Simulation summary

La₂PtCu₃ (space group Pmm2, orthorhombic) | HISS | calculated band gap 0.00 eV
Ba3BeN2O (space group P4/mmm) | LDA | minimum optical phonon frequency ω_min at the Γ point (imaginary modes negative) -31.30 cm-1
Zn₂SiO₄ (zinc silicate) (space group Cmmm, orthorhombic) | HSE06 | theoretical density 5.475 g/cm3 | average nearest-neighbour interatomic distance 1.812 Å | a 5.310 Å | lattice constant b 8.740 Å | unit-cell parameter c 2.913 Å | average of the 6 shortest interatomic distances from the Si site 1.834 Å [measured: Zn2SiO4 (willemite, R-3): density = 4 g/cm³]
BaSr₂O₃ (space group Immm, orthorhombic) | MACE-MPA-0 (machine-learned potential) | mean atomic volume 19.0 Å³ per atom